PET-OMAD-S (machine-learned potential) predicts that MoNb2CN2 (space group P3m1) (remark: without LO-TO splitting) has a highest optical phonon frequency at Γ of 662 cm-1.

GFN1-xTB (tight binding) predicts that beta-silicon nitride (space group P6₃/m) (4 GPa, relaxed from the P63 structure) has an enthalpy difference with respect to the I4̄3d structure of -83.63 meV per atom.

LAK gives PtPd₂NiGe₂ (space group P4̄m2) a DOS near EF (about ±0.2 eV) of 0.174 states/eV per atom.

PBE predicts that RuCoAl₂ (space group P4/mmm) has a calculated energy gap of 0.0 eV.